chlorine-doped 2H-MoSe$_2$ (P63/mmc) at a doping concentration of 2.0×10²¹ cm⁻³ (6.25% of Se sites), bulk layered crystal, periodic array of neutral dopants, at the undoped r2SCAN+rVV10 lattice, no spin-orbit coupling; HSE06 on r2SCAN+rVV10 geometries (remark: not checked against measurements; its carriers are neither clearly free nor bound); calculated mean energy of the majority-spin impurity band in the gap (above the valence band edge): 1.01 eV; calculated bottom of the majority-spin impurity band in the gap (above the valence band edge): 0.58 eV; calculated top of the majority-spin impurity band in the gap (above the valence band edge): 1.59 eV; filling of the majority-spin impurity band in the gap: 89 %; share on Cl of the majority-spin impurity band in the gap: 6 %; share on Cl's neighbors of the majority-spin impurity band in the gap: 82 %
cubic SiC (3C, F-43m) with 6.25% of the silicon atoms replaced by nitrogen (3.0×10²¹ cm⁻³), periodic array of neutral dopants, at the undoped r2SCAN lattice, site symmetry 3m, no spin-orbit coupling; LAK on r2SCAN geometries (remark: not checked against measurements; the valence band edge is ill-defined); calculated mean energy of the majority-spin impurity band in the gap (above the valence band edge): 1.17 eV; calculated bottom of the majority-spin impurity band in the gap (above the valence band edge): 0.81 eV; calculated top of the majority-spin impurity band in the gap (above the valence band edge): 1.41 eV; filling of the majority-spin impurity band in the gap: 100 %; share on N of the majority-spin impurity band in the gap: 36 %; share on N's neighbors of the majority-spin impurity band in the gap: 34 %